Compound	System	Functional	Remark	Result
Ca,Ta-codoped polar orthorhombic ZrO2 (Pca2₁) with 3.12% Ca and 6.25% Ta on the cation sites	zero stress, one Zr29Ta2CaO64 SQS supercell, coherent switching path through the t-phase	HSE06 on r²SCAN+rVV10 geometries	not checked against measurements	polarization switching barrier 39.3 meV per formula unit
wurtzite GaN with Mg on 25% of the cation sites and Si on 25% of the cation sites	stress-free, one quasi-random Ga24Mg12Si12N48 cell, uniform polarization reversal through the layered hexagonal structure	r²SCAN+rVV10	not checked against measurements	polarization switching barrier 405.6 meV per formula unit; energy of the switched state referenced to the as-built state, dopants staying on the same sites 19.0 meV per formula unit; ferroelectric polarization Ps along c, half of the total reversal 2P_s 133.7 μC/cm2
wurtzite ZnO doped with 50% Mg on the cation sites, with the dopants aligned in continuous columns along the c axis	mechanically free, Zn24Mg24O48 cell, homogeneous polarity inversion along the layered hexagonal pathway	HSE06 on r²SCAN+rVV10 geometries	not checked against measurements	polarization switching barrier 52.0 meV per formula unit
Pca2₁ Hf0.5Zr0.5O2 with 6.25% Ce on the cation sites	unstressed, a single quasi-random Hf15Zr15Ce2O64 supercell, uniform P reversal in which polar and spacer layers trade places	r²SCAN	not checked against measurements; another path to the same state is lower	polarization switching barrier 62.7 meV per formula unit
Pca2_1 ZrO2:(Y,Sc) with 6.25% Y and 6.25% Sc on the cation sublattice and 3.12% charge-compensating V_O on the O sublattice	unstressed, one Zr28Y2Sc2O62 SQS, uniform polarization inversion, SA-type oxygen displacement across the cation planes, Pbcm structure on the path	r²SCAN+rVV10	not checked against measurements; a more distorted form of the stress-free polar phase is lower	polarization switching barrier 141.9 meV per formula unit; energy of the switched state referenced to the as-built state, dopants staying on the same sites -2.1 meV per formula unit; ferroelectric polarization Ps along c, half of the total reversal 2P_s 70.4 μC/cm2
wurtzite GaN with Dy on 33.3% of the cation sites	stress-free, one quasi-random Ga32Dy16N48 cell, lowest unconstrained path found for polarization reversal in 48 formula units	r²SCAN+rVV10	not checked against measurements	polarization switching barrier 57.6 meV per formula unit
wurtzite AlN doped with 6.25% B on the cation sites	zero pressure, single Al45B3N48 SQS realization, uniform (no nucleation or domain walls) switching through the layered hexagonal structure	HSE06 on r²SCAN+rVV10 geometries	not checked against measurements	polarization switching barrier 264.5 meV per formula unit
polar orthorhombic (Pca21) HfO2	(111) film at +2% biaxial strain, uniform polarization reversal with the polar and spacer layers swapping roles	r²SCAN	not checked against measurements	polarization switching barrier 41.4 meV per formula unit; ferroelectric polarization Ps along c, half of the total reversal 2P_s 46.3 μC/cm2
wurtzite AlN with Sc on 33.3% of the cation sites	(0001) film at -2% biaxial strain, one quasi-random Al32Sc16N48 cell, uniform polarization reversal through the layered hexagonal structure	r²SCAN	not checked against measurements	polarization switching barrier 389.2 meV per formula unit; energy of the switched state referenced to the as-built state, dopants staying on the same sites 1.4 meV per formula unit
wurtzite AlN doped with 16.7% La on the cation sites, with the dopants aligned in continuous columns along the c axis	unstressed, Al40La8N48 simulation cell, polarization switching of 48 f.u. along the lowest unconstrained path identified	LDA	not checked against measurements	polarization switching barrier 86.2 meV per formula unit
Pca2_1 Hf0.5Zr0.5O2:(La,Ti) with 12.5% La and 6.25% Ti on the cation sublattice and 3.12% charge-compensating V_O on the O sublattice	unstressed, a single quasi-random Hf13Zr13La4Ti2O62 supercell, uniform P reversal in which polar and spacer layers trade places	r²SCAN	not checked against measurements	polarization switching barrier 43.0 meV per formula unit; energy of the switched state referenced to the as-built state, dopants staying on the same sites 38.8 meV per formula unit; ferroelectric polarization Ps along c, half of the total reversal 2P_s 38.6 μC/cm2
Pca2₁ ZrO2 with 6.25% Si on the cation sites	ε = -2% (biaxial), (001) film, Zr30Si2O64 SQS supercell, uniform P reversal along the tetragonal-mediated path	LDA	not checked against measurements	polarization switching barrier 29.5 meV per formula unit; energy of the switched state referenced to the as-built state, dopants staying on the same sites 12.7 meV per formula unit; ferroelectric polarization Ps along c, half of the total reversal 2P_s 52.2 μC/cm2